First-principles data

At the r²SCAN level, SrPt2As2 (I4/mmm) shows a density of states within about 0.2 eV of the Fermi level of 0.420 states/eV per atom, a Drude plasma energy (mean over directions) of 4.778 eV, a Drude plasma energy (in the basal plane) of 5.093 eV, a resistivity times mean free path, ρλ (mean over directions) of 15.81 10⁻¹⁶ Ω m², a resistivity times mean free path, ρλ (in the basal plane) of 14.71 10⁻¹⁶ Ω m² and a resistivity times mean free path, ρλ (along c) of 18.60 10⁻¹⁶ Ω m².

Experiment gives unstrained V2O3 (R-3c) an ordered moment of 1.2 μB (for V). At the r2SCAN+rVV10 level, corundum-type V2O3 (uniaxial strain ∥ [0001]: +1.6%) shows a density of states within about 0.2 eV of the Fermi level of 0.500 states/eV per atom, a spin polarisation near the Fermi level of 100 % and a largest spin moment on one atom of 1.658 μB.